{"compound": "Al,Ta co-doped antipolar orthorhombic Pbca ZrO2 with 6.25% Al and 6.25% Ta on the cation sites", "system": "stress-free, one quasi-random Zr28Al2Ta2O64 cell", "method": "r2SCAN+rVV10", "effective coordination number of oxygen": 3.4, "mean interatomic distance from O to its bonded neighbors [Å]": 2.124}
{"compound": "m-hafnium oxide", "system": "vacant O site next to N replacing O, in its lowest form at each charge", "method": "DD-r2SCAN", "remark": "not checked against measurements", "lowest principal value of the elastic dipole tensor for q = +1, EF = E_VBM (positive = expansive) [eV]": -3.2, "second-largest principal value of the elastic dipole tensor Pij at q = +1 with the Fermi level at the valence band edge (positive sign for expansion) [eV]": 2.4, "maximum eigenvalue of the elastic dipole tensor Pij for q = +1 and EF = E_VBM (positive = expansive) [eV]": 3.7}
{"compound": "LuPtP", "space_group": "P-6m2", "system": "r2SCAN structure", "method": "HSE06 + Boltzmann transport with a constant mean free path", "remark": "the same calculation in r2SCAN missed its lab check; the lattice has imaginary phonons at 295 K in one or more functionals; a component's sign depends on the scattering that is assumed", "weak-field ordinary Hall coefficient at 295 K with the magnetic field along the a axis [×10⁻¹⁰ m³/C]": -0.460, "ordinary part of the weak-field Hall coefficient at 295 K for H//c (RH < 0 if electron-like) [×10⁻¹⁰ m³/C]": 11.6, "orientation-averaged normal Hall coefficient at 295 K (low field, negative for n-type conduction) [×10⁻¹⁰ m³/C]": 3.56}
{"compound": "gas-phase reaction Ru(chd)(CO)2 + SiF(OH)(OSiH3)2 → RuH(OSiF(OSiH3)2)(chd)(CO)2", "system": "second reactant: a molecular model of a silanol beside a fluoride; surface modeled: silica; chd: 1,3-cyclohexadiene", "method": "ωB97M-V//ωB97X-D3(BJ)", "remark": "not checked against measurements; part of the path wasn't followed, so the barrier may be higher", "activation enthalpy at 298 K relative to the separated reactants on the singlet surface [kJ mol⁻¹]": 55.2}
{"compound": "the transition state for diffusion of H into the Si-terminated IrSi(011) surface", "system": "axes b < a < c, the most weakly bound atom of an adsorbed layer of 10.2 H atoms/nm² (8 per cell), with the others left on the surface, between its most stable site up to 2.15 Å deep and that 2.15 to 4.3 Å deep", "method": "rev-vdW-DF2", "remark": "a whole plane shifted sideways, so it may depend on the slab's size", "largest H-induced displacement of a host atom (all H atoms in the cell combined) [Å]": 0.47, "E_strain of the host lattice (whole cell, due to all H atoms) [eV]": 1.10}
{"compound": "Al2O3/SiO2 on Si(001)", "system": "Al atom (bonded to 6 O at 1.87 to 2.02 Å; 0.9 Å into the amorphous Al2O3 from the SiO2/Al2O3 interface nearest the channel's lower face) in a stack", "method": "r2SCAN ΔSCF on HSE06 geometries", "remark": "atoms' shifts narrowly missed their lab check; one small model of the interface; the frozen core made Al's shifts 12% off in test molecules", "Al 2p binding energy shift relative to the average inside the amorphous Al2O3 [eV]": 0.28}
{"compound": "interstitially incorporated Cu in amorphous TiSi2O6", "system": "charge +1, Fermi level at mid-gap, mean over cells' lowest sites", "method": "DD-PBE0 on r2SCAN geometries", "remark": "not checked against measurements; a learned potential made the glass", "solution energy relative to a free copper atom [eV]": -3.36}
{"compound": "Pca2₁ HfO2 with 6.25% V on cation sites and 3.12% N on anion sites", "system": "stress-free, one quasi-random Hf30V2O62N2 cell, single domain, axis 1 the long one and 3 along the polarization as counted from fluorite", "method": "DFT-PBEsol", "remark": "not checked against measurements", "piezoelectric coefficient d33 [pm/V]": -2.3, "piezoelectric coefficient d31 [pm/V]": -8.5, "piezoelectric coefficient d32 [pm/V]": -2.7, "piezoelectric coefficient d15 [pm/V]": -8.4, "piezoelectric coefficient d24 [pm/V]": 6.3, "d33,f (clamped film, along c) [pm/V]": -5.02}
{"compound": "noncrystalline SiO2 surface with 4.1 OH per 100 Å²", "system": "etch step (*O)SiF3 + PF5(g) → *OPF4 + SiF4(g) (PF5 breaking the last Si-O back bond; once the site has reacted with 2 HF), at the Si that starts bonded to F at 1.56, F at 1.57, F at 1.57 and O at 1.60 Å, whose 1.60 Å bond breaks, 1.45 nm² cell", "method": "transition-state theory on RPBE//r2SCAN+rVV10", "remark": "r2SCAN+rVV10 missed its lab check on barriers; one patch of a glass that a learned potential made; one site of one small amorphous model; the surface is metastable, as it has a lower form", "common logarithm of the rate in s⁻¹ per empty site for crossing the barrier from the gas at 1 Torr and 25 °C": -37.4, "common logarithm of the rate in s⁻¹ per empty site for crossing the barrier from the gas at 1 Torr and 250 °C": -21.6, "common logarithm of the rate in s⁻¹ per empty site for crossing the barrier from the gas at 1 Torr and 600 °C": -13.0}
{"compound": "niobium (Nb)", "system": "substitutional Pt dopant", "method": "DFT-PBEsol", "remark": "this method makes the host too soft in shear; this method missed its lab check", "biaxial strain coefficient of the formation energy, (110) plane, tensile strain positive [meV/%]": 23, "∂E_form/∂ε for [100] uniaxial loading with free lateral relaxation, tensile strain positive [meV/%]": 14}
{"compound": "monoclinic zirconia", "space_group": "P21/c", "system": "migration of the Hf interstitial, path: the lowest for long-range travel along one line, charge +4", "method": "DFT-HSE06", "remark": "not checked against measurements", "migration barrier [eV]": 2.02}
{"compound": "gas-phase dissociative ionization e⁻ + Si(NMe2)2(OH) → Si(NMe2)(OH) + NMe2⁺ + 2 e⁻", "method": "PBE0-D3(BJ)//ωB97X-D3(BJ)", "remark": "not checked against measurements; a ground state's spin is unsure; the ion is taken intact, though it has a lower isomer", "Eth (thermochemical, 0 K) [eV]": 10.59}